First-principles data

Rh6SbTa (P4/mmm, no. 123), -2.4% uniaxial strain along [110] by HSE06 => calculated electronic band gap 0.00 eV
HgMgSeTe (P3m1, no. 156) by HSE06 => calculated electronic band gap 0.30 eV
PtTaTe4 (P2/m, no. 10) by r2SCAN+D3(BJ) => calculated electronic band gap 0.00 eV
Hg2MgTe5Zn2 (C222_1, no. 20) by HSE06 => calculated electronic band gap 1.16 eV
BiInPd3Sn (R3, no. 146) by OFR2 => calculated electronic band gap 0.00 eV
Pd2Si (P-62m, no. 189), -1% biaxial strain in the (10-10) plane by HSE06 => calculated electronic band gap 0.00 eV [experiment: unstrained Pd2Si (P-62m): band gap 0 eV (a metal, no gap)]
C3PV6 (R3, no. 146) by HSE12 => calculated electronic band gap 0.00 eV
H6Na2NiPd (P-3m1, no. 164) by OFR2 => calculated electronic band gap 0.00 eV